Calculations on a Fe dopant on a Ni site (4-fold site) in Ca2Ni3ZnSi4 (C222) (1 out of 9) with r2SCAN yield a ΔE_sub of 0.7 eV.
With PBEsol, we obtain for a Ge dopant on a Sn site (next to 3 Se and 3 Te) in Pb5Sn2Se2Te5 (Cm) (1 out of 6) a ΔE_sub of 0.6 eV.
Calculations on Ga substituting for C (site 1 of 3) in B4C (Cm) (1 in 12) with vdW-DF-cx (remark: doubtful: it includes the strain energy of another functional's geometry) yield a ΔE_sub of 3.6 eV.
Calculations on a Hg dopant on an Al site (site 1 of 2) in Al4Zr2C5 (C2/m) (1 out of 12) with PET-OMat-S (machine-learned potential) yield a ΔE_sub of 5.3 eV.
Calculations on a Ti dopant on a Hf site (site 1 of 2) in Hf2TaNb3N6 (P3m1) (1 out of 8) with PBEsol yield a ΔE_sub of -0.2 eV.
Calculations on a Cu dopant on a Cd site (site 1 of 3) in Mg2Cd3ZnS6 (P3m1) (1 out of 12) with PBEsol yield a ΔE_sub of 1.5 eV.
With PBEsol, we obtain for an O dopant on a N site in ZrTiN (Pmn2_1) (1 out of 8) a ΔE_sub of -1.5 eV.
With rMS-RPBEl, we obtain for Sr substituting for Ca in CaNi3Si2 (P6/mmm) (1 in 6) (remark: doubtful: it includes the strain energy of another functional's geometry) a ΔE_sub of 0.7 eV.
With AM05, we obtain for Re substituting for Ag in chalcopyrite AgInSe2 (I-42d) (1 in 10) (remark: doubtful: it includes the strain energy of another functional's geometry) a ΔE_sub of 3.7 eV.
With PET-MAD-S 1.6 (machine-learned potential), we obtain for S substituting for N in Ca2PtAuN (P4/mmm) (1 in 8) a ΔE_sub of -0.6 eV.
With PET-OMat-S (machine-learned potential), we obtain for a Si dopant on a Sb site (next to 3 Ag) in Ba2AgAuSb2 (P-6m2) (1 out of 8) a ΔE_sub of 1.5 eV.
With r2SCAN, we obtain for a Li dopant on a Cu site in Pt4Cu2Al9 (P-1) (1 out of 4) a ΔE_sub of 0.7 eV.